DFT results

tristrontium uranate [No. 14] was studied in r2SCAN meta-GGA, where its average phonon frequency of the Sr atoms equals 137 cm⁻¹, its average phonon frequency of the U atoms equals 168 cm⁻¹ and its average phonon frequency of the O atoms equals 352 cm⁻¹.
Ba2HfZrN4 [P4mm] was studied in r2SCAN meta-GGA, where its average phonon frequency of the Ba atoms equals 91 cm⁻¹, its average phonon frequency of the Hf atoms equals 166 cm⁻¹, its average phonon frequency of the Zr atoms equals 237 cm⁻¹ and its average phonon frequency of the N atoms equals 428 cm⁻¹.
CuSc5Se8 [F-43m] was studied in r2SCAN meta-GGA, where its average phonon frequency of the Cu atoms equals 105 cm⁻¹, its average phonon frequency of the Sc atoms equals 203 cm⁻¹ and its average phonon frequency of the Se atoms equals 140 cm⁻¹.
Within r2SCAN meta-GGA, PtCaSbO$_6$ [No. 163] is found to have an average phonon frequency of the Ca atoms of 196 cm⁻¹, an average phonon frequency of the Pt atoms of 198 cm⁻¹, an average phonon frequency of the Sb atoms of 204 cm⁻¹ and an average phonon frequency of the O atoms of 448 cm⁻¹.
Within r2SCAN meta-GGA, cesium nitrite [No. 152] is found to have an average phonon frequency of the Cs atoms of 57 cm⁻¹, an average phonon frequency of the N atoms of 617 cm⁻¹ and an average phonon frequency of the O atoms of 379 cm⁻¹.
Cr$_2$P$_3$O$_{12}$ [No. 167] was studied in r2SCAN+U, where its average phonon frequency of the Cr atoms equals 318 cm⁻¹, its average phonon frequency of the P atoms equals 578 cm⁻¹ and its average phonon frequency of the O atoms equals 477 cm⁻¹.
Ba5Te4Se [Immm] was studied in r2SCAN+rVV10, where its average phonon frequency of the Ba atoms equals 82 cm⁻¹, its average phonon frequency of the Te atoms equals 84 cm⁻¹ and its average phonon frequency of the Se atoms equals 96 cm⁻¹.
ThTl$_3$F$_7$ [No. 63] was studied in r2SCAN meta-GGA, where its average phonon frequency of the Tl atoms equals 51 cm⁻¹, its average phonon frequency of the Th atoms equals 127 cm⁻¹ and its average phonon frequency of the F atoms equals 220 cm⁻¹.
Within r2SCAN meta-GGA, MnCo4Ga5 [P4/mmm] is found to have an average phonon frequency of the Mn atoms of 182 cm⁻¹, an average phonon frequency of the Co atoms of 193 cm⁻¹ and an average phonon frequency of the Ga atoms of 185 cm⁻¹.
Si$_3$As$_4$ [No. 215] was studied in r2SCAN meta-GGA, where its average phonon frequency of the Si atoms equals 323 cm⁻¹ and its average phonon frequency of the As atoms equals 166 cm⁻¹.
Within r2SCAN+rVV10, AuRbI$_3$ [No. 12] is found to have an average phonon frequency of the Rb atoms of 51 cm⁻¹, an average phonon frequency of the Au atoms of 84 cm⁻¹ and an average phonon frequency of the I atoms of 74 cm⁻¹.
WZrBaO$_6$ [No. 163] was studied in r2SCAN meta-GGA, where its average phonon frequency of the Ba atoms equals 84 cm⁻¹, its average phonon frequency of the Zr atoms equals 216 cm⁻¹, its average phonon frequency of the W atoms equals 179 cm⁻¹ and its average phonon frequency of the O atoms equals 439 cm⁻¹.